* InGaZnO4 with an amorphous structure, O atom (bonded to 3 In at 2.08 to 2.14 Å), defect-free, quenched sample 2: r2SCAN with semicore states (remark: such values missed their lab check; a learned potential made the glass) ¹⁷O quadrupolar coupling constant C_Q 4.91 MHz